gaseous LuF3, name: lutetium trifluoride | ωB97X-D3(BJ) | Hirshfeld charge on Lu 1.11 e | Hirshfeld charge on each F atom -0.37 e
S substituting for Si at the coincidence interface of B20 CoSi(001) with Ta-terminated WC-type TaN(0001), one solute atom per 1.54 nm², matched at 8:21 surface cells, rotated by 0°, TaN strained by -0.5% and -1.5% | DFT (r2SCAN) (remark: not checked against measurements; an idealized interface, with no sites tried inside the TaN; the host has moments that may be an artifact; the interface was relaxed in a higher electronic state; the conductor would break within itself first) | free-surface segregation energy (substitutional, bulk CoSi reference, solute on the CoSi fracture face, negative = binding) -2.52 eV
gas-phase dissociative ionization e⁻ + ZnH(NHtBu) → ZnH + NHtBu⁺ (rearranged) + 2 e⁻ | ωB97M-V//ωB97X-D3(BJ) (remark: not checked against measurements) | E$_{th}$ (thermochemical, 0 K) 8.28 eV
Ir (space group Fm$\bar{3}$m, cubic), freestanding 0.41-nm-thick (110)-oriented thin film, number of atomic layers N = 3 | DFT (r2SCAN) (remark: not checked against measurements) | formation energy per atom relative to the parent bulk crystal at 0 K 1.340 eV atom⁻¹ | surface excess energy based on nominal area at 0 K 3.07 J/m²
InGaZnO$_4$ (amorphous, quench rate = 3 K/ps), O atom (neighbours Ga at 1.87 Å (which has 4 O), Zn at 1.99 Å (4 O), In at 2.04 Å (5 O)), no defects, quench #2, broadening = 1 eV, energy calibrated to expt. ZnO peak | LAK with a full core hole on r2SCAN geometries (remark: not checked against measurements; a learned potential made the glass) | O K-edge absorption intensity at the top of peak 1 of 2 (as a cross section) 1.00 Mb | oxygen K-edge photoabsorption cross section at peak 2 of 2 0.41 Mb
antipolar orthorhombic (Pbca) ZrO2 with La on 6.25% of the cation sites, Si on 3.12% of the cation sites and compensating vacancies on 1.56% of the O sites, stress-free, one quasi-random Zr29La2SiO63 cell | HSE06 on r2SCAN+rVV10 geometries (remark: not checked against measurements) | highest occupied energy level vs. that of the polar Pca2_1 polymorph, aligned on the anions -0.04 eV | CBO with respect to the polar Pca21 phase, aligned at the anions -0.04 eV
Rh (space group Fm$\bar{3}$m, cubic), pure shear stress on the (001) plane in the [100] direction | DFT (r2SCAN) | true shear stress at a shear strain of 1.4% 2.77 GPa | true shear stress at a shear strain of 3.5% 6.82 GPa | true shear stress at a shear strain of 7% 12.9 GPa | true shear stress at a shear strain of 10.5% 17.0 GPa | true shear stress at a shear strain of 12.2% 18.1 GPa | true shear stress at a shear strain of 14% 18.4 GPa
CCC* -> C2* + C* at the Si-terminated tetragonal MoSi$_2$ (112) surface | RPBE//rev-vdW-DF2 (remark: the surface itself rearranges) | reaction barrier measured from the adsorbed reactant 1.86 eV
Ru(0001)-p(2×2)-O (θ = 1/4, hcp sites), I atom (bonded to Hf) of intact adsorbed HfI4, adsorbate coverage of 0.99 per nm² | r2SCAN on r2SCAN+rVV10 geometries (remark: partly dissociated, with a bond stretched by over 18%; a bond of the surface opens) | Q$_{Bader}$ of I (ground state) -0.54 e | Bader charge on I in the core-hole state, including the charge of the hole 0.03 e | ΔN$_{Bader}$ of the adsorbate (core-hole state minus ground state, overestimates charge transfer) 0.81
the reaction Ti(NH3)Br2* → Ti(HBr)(NH2)Br* on N/Ti-terminated TiN(100) | r2SCAN+rVV10//rev-vdW-DF2 (remark: this method puts whole depositions too far uphill) | reaction energy at infinite separation of the adsorbed species 1.50 eV
O vacancy at the 180° domain wall on (010) in polar orthorhombic (Pca2₁) HfO$_2$, tetragonal mode in phase across the wall, in-register polar layers, 0 charge state, defect position (0.25, 0.75, 0.25) in nonpolar parent cell units, O site of coordination number 3, one defect every 53 Å² of wall | PBEsol on r2SCAN+rVV10 geometries (remark: not checked against measurements) | defect–domain-wall binding energy (positive = attractive) 0.062 eV | energy difference between the two domains (absolute value) 0.001 eV
polar orthorhombic (Pca21) Hf$_{0.5}$Zr$_{0.5}$O$_2$ with Ge on 6.25% of the cation sites, (111) film, -1% biaxial strain, Hf$_{15}$Zr$_{15}$Ge$_2$O$_{64}$ SQS cell, homogeneous polarization switching with polar and spacer layers interchanged | HSE06 on r2SCAN+rVV10 geometries (remark: not checked against measurements) | ferroelectric switching energy barrier 26.4 meV per formula unit